monoclinic Ge2Hg3O5 (C2, monoclinic) by r2SCAN meta-GGA → ΔHf -1.14 eV per atom
Tl2HfCl6 (Fm-3m) by r2SCAN meta-GGA → average electron effective mass 2.33 m₀
CaCrO4 (I41/amd), temperature: 300 by Boltzmann equation in PET-MAD, on a structure that the potential relaxed and DFT didn't → wave-like tunneling fraction of κL at room temperature from the Boltzmann transport equation with a machine learning potential 8 %, 4-phonon scattering normalised by total scattering for heat-transporting modes at room temperature (phonon Boltzmann equation, MLFF) 17 %, phonon mean free path at 50% cumulative lattice thermal conductivity at room temperature (BTE, machine-learning potential) 16.3 nm
trigonal AlHSnSr (P3m1, trigonal), temperature: 600, doping: 20 by r2SCAN meta-GGA → transport effective mass of electrons for n = 10²⁰ cm⁻³ at 600 K 0.30 m₀, n-type Nv*K* at 600 K and a carrier density of 10²⁰ cm⁻³ 8.1, doping-optimised n-type power factor along the most favourable axis at 600 K for a 10 fs scattering time 67.5 μW/(cm K²), conductivity effective mass at a hole concentration of 10²⁰ cm⁻³ and 600 K 0.38 m₀, Nv*K* for holes (p = 10²⁰ cm⁻³, T = 600 K) 1.6, best-axis power factor S²σ at optimal hole doping at 600 K for a relaxation time of 10 fs 17.1 μW/(cm K²)
monoclinic FI2KO5 (Pc, monoclinic) by r²SCAN+rVV10 → ΔHf -0.91 eV per atom
orthorhombic CsCN3H4 (Pnma, orthorhombic) by HSE06 hybrid DFT → computed minimum vertical gap between the valence and conduction bands 5.36 eV
rhombohedral CoS2Tl (R-3m, rhombohedral) by r2SCAN meta-GGA → mean atomic volume 18.7 Å^3/atom
PbUO4 (R-3m) by r²SCAN, of the electrons alone, at long wavelengths → refr. index 2.675, birefringence Δn 0.020